Calculated properties

[r2SCAN] Sr2YCu3O7 (Pmmm): bulk modulus K = 140 GPa
[r²SCAN+rVV10] C12H10BiBr3N2 (P-1, no. 2): bulk modulus K = 18 GPa
[r2SCAN] V3MnRu4 intermetallic (R-3m, no. 166): bulk modulus K = 251 GPa
[r2SCAN] PdPt4Cu4 intermetallic (I4/mmm, no. 139): bulk modulus K = 211 GPa
[r2SCAN] PdInIrO6 (palladium indium iridium oxide) (P-31c, no. 163): bulk modulus K = 175 GPa
[r2SCAN] LaYCu intermetallic (I4mm, no. 107): bulk modulus K = 46 GPa
[r2SCAN] LaAuO2 (lanthanum gold oxide) (R-3m, no. 166): bulk modulus K = 106 GPa
[r²SCAN+rVV10] Ba2ZrSe4 (barium zirconium selenide) (I4/mmm, no. 139): bulk modulus K = 53 GPa